DFT results

| Crystal | Symmetry | Functional | Magnetization M [μB/atom] |
|---|---|---|---|
| Ac4La3Te8 | I4/mmm | r2SCAN+rVV10 | 0.00 |